Simulation summary

Q: What does HSE06 ΔSCF on r²SCAN+rVV10 geometries give for a surface O atom (bonded to Si; accepting an H bond from N, accepting an H bond from O; 0.3 Å below the adsorbate-free surface's top heavy atom) beside reacted HfCp(NMe2)3 (turned into C11H25HfN3 (with H2 from the slab, on O)) on α-quartz SiO2(0001) surface at a geminal hydroxyl coverage of 9.7 nm⁻² (surface concentration Γ = 0.70 nm⁻²) (remark: its lab check passed, but had no case like this; other products may be lower)?
A: The O 1s core ionization energy (relative to the vacuum level of the surface with no adsorbate, calibrated using one experimental peak) is 535.17 eV and the binding energy offset of the oxygen 1s photoemission peak from the substrate's own peak is -2.81 eV.